First-principles data

crystal; space group; system; functional; result; experimental value
Fe3B5; P21/m; -; DFT (r2SCAN); average volume per atom 7.7 Å³/atom; -
B34 O9 S28; R3, #146; -; hybrid DFT (HSE06); theoretical band gap Eg 3.52 eV; -
C2 Hf1 Zr3; P-3m1, #164; -; DFT (r2SCAN); "largest site-resolved magnetic moment 0.06 μ_B; spontaneous magnetization 0.00 T; abs(P(EF)) 0.00 %; energy of the lowest non-ferromagnetic order relative to the ferromagnetic state -5 meV per magnetic atom"; -
Ca3 Cr2 O7; Cmc2_1, #36; bands: r2scan, kelvin: 600; r2SCAN+DMFT on the frontier bands at 600 K, paramagnetic; "PM-phase gap of the frontier-band model within DMFT 1.2 eV; long-lived local moment from DMFT on the frontier bands 2 μ_B"; -
K1 N22 Ti22; P4/mmm, #123; -; DFT (r2SCAN); "calculated density 4.79 g/cm^3; energy above the convex hull of competing phases 63 meV/atom; cohesive energy (E_coh) 6.49 eV per atom; D(EF) 0.40 per eV per atom"; -
Fe2 Ge1 Sc1; P6_3/mmc, #194; -; DFT (PBEsol); "calculated density 6.38 g/cm^3; energy above the convex hull of competing phases 223 meV/atom; D(EF) 0.73 per eV per atom"; -
rhombohedral germanium selenide; -; -; optB86b-vdW; "calculated density 5.47 g/cm^3; energy above the convex hull of competing phases -92 meV/atom"; GeSe (orthorhombic, Pnma): density 5.6 g/cm³ (298 K)
Mo2 N4 Ti1; Pnnm, #58; -; derived from VASP (r2SCAN) and from the RPA on formation and cohesion (on r2SCAN's orbitals); RPA–DFT formation energy discrepancy 0.20 eV per atom; -